Computed values

Crystal, Space group, Case, Functional, Computed E_gap [eV], experiment
monoclinic ZrS₂, No. 14, -1.2% biaxial strain in the (001) plane, GFN1-xTB (tight binding), 0.7, ZrS2 (P-3m1): band gap = 1.68 eV (n-type)